First-principles data

W2TiSiC4 (space group P3m1)
functional: OFR2
cell volume per atom: 12.2 Å^3/atom